{"compound": "TaRe2", "space_group": "P-3m1", "method": "r²SCAN", "density [g/cm³]": 19.53, "cohesive energy [eV atom⁻¹]": 7.79, "total DOS at the Fermi energy [per eV per atom]": 0.71}
{"compound": "AuMgBaK₃", "space_group": "P4/nmm", "method": "r²SCAN", "density [g/cm³]": 2.48, "energy above the convex hull of competing phases [meV atom⁻¹]": 5, "cohesive energy [eV atom⁻¹]": 1.91, "total DOS at the Fermi energy [per eV per atom]": 0.69}
{"compound": "NaAsF6", "space_group": "R-3", "method": "r2SCAN+rVV10", "density [g/cm³]": 3.46, "energy above the convex hull of competing phases [meV atom⁻¹]": -187, "cohesive energy [eV atom⁻¹]": 3.81}
{"compound": "Hg₂GeSe₄", "space_group": "I-4", "experimental value": "density 7.179 g/cm³ (tetragonal, low-temperature modification, calculated from X-ray cell)", "method": "r2SCAN+rVV10", "density [g/cm³]": 7.09, "energy above the convex hull of competing phases [meV atom⁻¹]": -13, "cohesive energy [eV atom⁻¹]": 2.62}
{"compound": "LaGaN2", "space_group": "I-42d", "method": "r2SCAN+rVV10", "density [g/cm³]": 6.86, "energy above the convex hull of competing phases [meV atom⁻¹]": 146, "cohesive energy [eV atom⁻¹]": 5.25}
{"compound": "ordered CsI₁.₅Br₀.₅", "space_group": "C2/m", "method": "r2SCAN+rVV10", "density [g/cm³]": 4.61, "energy above the convex hull of competing phases [meV atom⁻¹]": 54, "cohesive energy [eV atom⁻¹]": 2.50}
{"compound": "PdCaN", "space_group": "P4/mmm", "method": "r²SCAN", "density [g/cm³]": 5.46, "energy above the convex hull of competing phases [meV atom⁻¹]": 55, "cohesive energy [eV atom⁻¹]": 4.28, "total DOS at the Fermi energy [per eV per atom]": 0.52}
{"compound": "Ca3Sb2", "space_group": "P-3m1", "method": "r²SCAN", "density [g/cm³]": 3.55, "energy above the convex hull of competing phases [meV atom⁻¹]": 21, "cohesive energy [eV atom⁻¹]": 3.47}
{"compound": "NbBrCl3", "space_group": "C2/m", "method": "r2SCAN+rVV10", "density [g/cm³]": 3.63, "energy above the convex hull of competing phases [meV atom⁻¹]": 2, "cohesive energy [eV atom⁻¹]": 3.92}
{"compound": "cesium peroxide (Cs₂O₂)", "space_group": "Immm", "experimental value": "density 4.74 g/cm³ (powder, X-ray density)", "method": "r2SCAN+rVV10", "density [g/cm³]": 4.86, "energy above the convex hull of competing phases [meV atom⁻¹]": -92, "cohesive energy [eV atom⁻¹]": 3.04}
{"compound": "CsI₂Cl", "space_group": "Pnma", "method": "r2SCAN+rVV10", "density [g/cm³]": 4.32, "energy above the convex hull of competing phases [meV atom⁻¹]": -5, "cohesive energy [eV atom⁻¹]": 2.43}
{"compound": "MnLiAs", "space_group": "P4/nmm", "experimental value": "density 4.02 g/cm³ (LiMnP type, measured density)", "method": "r2SCAN+rVV10", "density [g/cm³]": 4.23, "cohesive energy [eV atom⁻¹]": 3.41}